Q: What does hybrid DFT (HSE06) give for the (101̄0) face of AgAu₅ (P6̄2m, #189) (12.9 Å film)?
A: The work function is 4.8 eV.

Task: estimate the vdW-DF2 result for the (100) face of Fe₇Mn (I4/mmm, #139) (7.9 Å film).
Answer: work function 4.7 eV

Task: estimate the DFT-PBEsol result for the (010) face of In₂SrBa₂As₄ (C2/m, #12) (8.7 Å film).
Answer: work function 3.1 eV

Q: What does hybrid DFT (HSE06) give for the (101̄0) face of Sn₂AuSb (R3̄m, #166) (3.6 Å film) (remark: doubtful)?
A: The work function is 4.3 eV.

Q: What does DFT-PBEsol give for the (100) face of Co₂YGe₂ (P4/nmm, #129) (6.0 Å film)?
A: The work function is 4.1 eV.

Q: What does hybrid DFT (HSE06) give for the (110) face of Ga₂PdRu (P4/mmm, #123) (10.8 Å film)?
A: The work function is 4.8 eV.

Task: estimate the hybrid DFT (HSE06) result for the (112̄0) face of Ni₃CoRu₂ (P3m1, #156) (7.8 Å film) (remark: doubtful).
Answer: work function 4.2 eV

Task: estimate the DFT (r2SCAN) result for the (101) face of In₄AuNi (P4/mmm, #123) (14.6 Å film).
Answer: work function 4.1 eV

Q: What does DFT (r2SCAN) give for the (101̄0) face of AgTaS₂ (P6₃/mmc, #194) (14.2 Å film)?
A: The work function is 4.4 eV.

Task: estimate the DFT (r2SCAN) result for the (001) face of Sn₃Nb₂ (Cmce, #64) (14.2 Å film).
Answer: work function 4.3 eV

Task: estimate the DFT-PBEsol result for the (110) face of AlZnAgSc (F4̄3m, #216) (4.5 Å film).
Answer: work function 4.2 eV

Task: estimate the r2SCAN+SOC result for the (110) face of Zr₆N₅ (C2/m, #12) (9.3 Å film).
Answer: work function 3.4 eV

Q: What does DFT-PBEsol give for a (100) film of Mg₃Si₂ (about 8 Å thick)?
A: The work function is 3.9 eV.

Q: What does MS-B86bl give for the (001) face of AlAu₂ (Pnma, #62) (8.9 Å film) (remark: doubtful)?
A: The work function is 4.6 eV.

Q: What does DFT (r2SCAN) give for a (010) film of CoFe₃Mn (about 8 Å thick (on the ordered crystal's own axes), with Pt for the outermost Mn)?
A: The work function is 5.0 eV.

Task: estimate the DFT-PBEsol result for the (100) face of GaIn₂Mg₅ (I4/mmm, #139) (6.7 Å film).
Answer: work function 3.8 eV

Q: What does DFT-PBEsol give for the (101̄0) face of In₃Ir₂Ti₃ (P6̄2m, #189) (6.3 Å film)?
A: The work function is 4.4 eV.

Q: What does DFT-PBEsol give for the (101) face of Al₂ZnTi₃ (P4/mmm, #123) (10.8 Å film)?
A: The work function is 3.9 eV.

Q: What does DFT (r2SCAN) give for the (110) face of Zn₂Hf₃ (P4/mmm, #123) (9.1 Å film)?
A: The work function is 4.3 eV.

Task: estimate the optB88-vdW result for a sheet of SnNbSe₄ (C2/m, #12) (1 layer).
Answer: work function 5.8 eV

Task: estimate the DFT (r2SCAN) result for the (112̄0) face of Ta₂Na₂SeS₃ (P3m1, #156) (6.8 Å film) (remark: doubtful).
Answer: work function 3.3 eV

Task: estimate the WC result for the (100) surface of TiCu3 (Pmmn) (6.4 Å film).
Answer: work function 4.4 eV

Q: What does MS-PBEl give for the (110) face of IrRu (I4₁/amd, #141) (6.7 Å film)?
A: The work function is 4.4 eV.

Q: What does DFT (LDA) give for the (010) face of Al₃Cu₂Sr₄ (C2/m, #12) (6.0 Å film)?
A: The work function is 1.9 eV.

Q: What does DFT (r2SCAN) give for the (112̄0) face of RhCr₂N (R3m, #160) (4.0 Å film)?
A: The work function is 4.2 eV.

Task: estimate the DFT-PBEsol result for the (110) face of Sn₂Ir₂Ca (P4/nmm, #129) (6.5 Å film).
Answer: work function 3.8 eV

Q: What does DFT (r2SCAN) give for the (100) surface of SrRuPF (P4/nmm) (10.0 Å film)?
A: The work function is 3.5 eV.

Q: What does HISS give for the (001) face of CrTi₄N₅ (I4/mmm, #139) (10.4 Å film) (remark: not the ground state)?
A: The work function is 2.4 eV.

Q: What does DFT-PBEsol give for the (11-20) surface of Li2NbF6 (P-31m) (9.9 Å film)?
A: The work function is 4.4 eV.

Q: What does r2SCAN+SOC give for the (001) surface of HfZr2Rh3 (Immm) (14.9 Å film)?
A: The work function is 3.9 eV.

Q: What does hybrid DFT (HSE06) give for a (100) film of AuWTa (about 8 Å thick, with Ag for the outermost Au)?
A: The work function is 4.1 eV.

Q: What does DFT (r2SCAN) give for the (110) face of Ni₄CoFe₂ (I4/mmm, #139) (5.2 Å film)?
A: The work function is 4.6 eV.